When the gas-phase reaction GeCl3(O2CH) → GeCl3 + O2CH is calculated with CCSD(T)//PBE0-D3(BJ) (remark: not checked against measurements; a large T1 diagnostic; the program warned about an electronic state), the bond dissociation enthalpy, ΔH_298 is 385.3 kJ mol⁻¹.